First-principles data

According to LDA, MgPbBi2 (space group No. 123) (+2.4% biaxial (001) strain at constant perpendicular cell length) (remark: doubtful) has an E_strained − E_unstrained of 10.19 meV atom⁻¹.